Calculated properties

* Na₈PbO₆ [R3̄]: r2SCAN + spin-orbit coupling valence spin splitting 0.00 meV, valence spin splitting coefficient α 0.00 eV Å, conduction spin splitting 0.00 meV, conduction spin splitting coefficient α 0.00 eV Å
* Na₂Cu₂Zr₃S₈ [C2/m]: r2SCAN + spin-orbit coupling valence spin splitting 0.00 meV, valence spin splitting coefficient α 0.00 eV Å, conduction spin splitting 0.00 meV, conduction spin splitting coefficient α 0.00 eV Å
* Ba₂Ta₂O₇ [Cmcm]: r2SCAN + spin-orbit coupling valence spin splitting 0.00 meV, valence spin splitting coefficient α 0.00 eV Å, conduction split off energy 0.37 eV, conduction spin splitting 0.00 meV, conduction spin splitting coefficient α 0.00 eV Å
* C₂S₂Cl₄ [P2₁/c]: r2SCAN + spin-orbit coupling valence spin splitting 0.00 meV, valence spin splitting coefficient α 0.00 eV Å, conduction spin splitting 0.00 meV, conduction spin splitting coefficient α 0.00 eV Å
* C₈H₄Cl₂N₂ [C2/c]: r2SCAN + spin-orbit coupling valence spin splitting 0.00 meV, valence spin splitting coefficient α 0.00 eV Å, conduction spin splitting 0.00 meV, conduction spin splitting coefficient α 0.00 eV Å
* Na₃In₃TeS₈ [R3̄m]: r2SCAN + spin-orbit coupling valence spin splitting 0.00 meV, valence spin splitting coefficient α 0.00 eV Å, conduction spin splitting 0.00 meV, conduction spin splitting coefficient α 0.00 eV Å
* C₈H₁₀ [P2₁/c]: r2SCAN + spin-orbit coupling valence spin splitting 0.00 meV, valence spin splitting coefficient α 0.00 eV Å, conduction spin splitting 0.00 meV, conduction spin splitting coefficient α 0.00 eV Å
* C₁₈H₁₀Cl₂N₂O₄ [P2₁/c]: r2SCAN + spin-orbit coupling valence spin splitting 0.00 meV, valence spin splitting coefficient α 0.00 eV Å, conduction spin splitting 0.00 meV, conduction spin splitting coefficient α 0.00 eV Å
* C₆H₃CsN₂O₆ [P1̄]: r2SCAN + spin-orbit coupling valence spin splitting 0.00 meV, valence spin splitting coefficient α 0.00 eV Å, conduction spin splitting 0.00 meV, conduction spin splitting coefficient α 0.00 eV Å
* K₃CeAc₃O₈ [R3̄m]: r2SCAN + spin-orbit coupling valence spin splitting 0.00 meV, valence spin splitting coefficient α 0.00 eV Å, conduction spin splitting 0.00 meV, conduction spin splitting coefficient α 0.00 eV Å
* NaSrAs [P-62m]: r2SCAN + spin-orbit coupling valence spin splitting 0.00 meV, conduction spin splitting 0.00 meV
* Cs₂CeIn₂As₄ [C2/m]: r2SCAN + spin-orbit coupling valence spin splitting 0.00 meV, valence spin splitting coefficient α 0.00 eV Å, conduction spin splitting 0.00 meV, conduction spin splitting coefficient α 0.00 eV Å
* Ag₂ZrTeO₆ [Fm3̄m]: r2SCAN + spin-orbit coupling valence spin splitting 0.00 meV, valence spin splitting coefficient α 0.00 eV Å, conduction spin splitting 0.00 meV, conduction spin splitting coefficient α 0.00 eV Å
* RbPoS₃ [P1̄]: r2SCAN + spin-orbit coupling valence spin splitting 0.00 meV, valence spin splitting coefficient α 0.00 eV Å, conduction spin splitting 0.00 meV, conduction spin splitting coefficient α 0.00 eV Å
* Sr2Bi2O5 [P21/m]: r2SCAN + spin-orbit coupling valence spin splitting 0.00 meV, valence spin splitting coefficient α 0.00 eV Å, conduction spin splitting 0.00 meV, conduction spin splitting coefficient α 0.00 eV Å
* Sr2CaUN4 [P2/m]: r2SCAN + spin-orbit coupling valence spin splitting 0.00 meV, valence spin splitting coefficient α 0.00 eV Å, conduction spin splitting 0.00 meV, conduction spin splitting coefficient α 0.00 eV Å
* SbAsSe₃ [P2₁/m]: r2SCAN + spin-orbit coupling valence spin splitting 0.00 meV, valence spin splitting coefficient α 0.00 eV Å, conduction spin splitting 0.00 meV, conduction spin splitting coefficient α 0.00 eV Å
* NiSc₆Br₁₀ [P1̄]: r2SCAN + spin-orbit coupling valence spin splitting 0.00 meV, valence spin splitting coefficient α 0.00 eV Å, conduction spin splitting 0.00 meV, conduction spin splitting coefficient α 0.00 eV Å
* BaBi(SeO₃)₂Cl [Cmc2₁]: r2SCAN + spin-orbit coupling valence spin splitting 5 meV, conduction spin splitting 15 meV, conduction spin splitting coefficient α 0.11 eV Å
* LiAc3B2O8 [P-3m1]: r2SCAN + spin-orbit coupling valence spin splitting 0.00 meV, valence spin splitting coefficient α 0.00 eV Å, conduction spin splitting 0.00 meV, conduction spin splitting coefficient α 0.00 eV Å
* Ba₂AsBr [R3̄m]: r2SCAN + spin-orbit coupling valence spin splitting 0.00 meV, valence spin splitting coefficient α 0.00 eV Å, conduction spin splitting 0.00 meV, conduction spin splitting coefficient α 0.00 eV Å
* TlIBr₂ [R3̄m]: r2SCAN + spin-orbit coupling valence spin splitting 0.00 meV, valence spin splitting coefficient α 0.00 eV Å, conduction spin splitting 0.00 meV, conduction spin splitting coefficient α 0.00 eV Å
* rhombohedral CsGeCl₃ [R3m]: r2SCAN + spin-orbit coupling valence spin splitting 6 meV, valence spin splitting coefficient α 0.24 eV Å, conduction split off energy 0.16 eV, conduction spin splitting 51 meV, conduction spin splitting coefficient α 0.75 eV Å
* WMoTe₂Se₂ [P6̄m2]: r2SCAN + spin-orbit coupling valence spin splitting 180 meV, conduction spin splitting 25 meV